1L-NbOCl2 in the NbOI2-type phase (at +4% strain along the halogen-bridged axis with the other axis held, uniform polarization reversal at fixed lattice) was studied in r²SCAN (remark: not checked against measurements), where its switching barrier equals 26.45 meV per 8-atom cell. Within LDA, an NbOI2-type monolayer of NbOI2 (at +1% biaxial strain, uniform polarization reversal at fixed lattice) (remark: not checked against measurements) is found to have a switching barrier of 1.07 meV per 8-atom cell.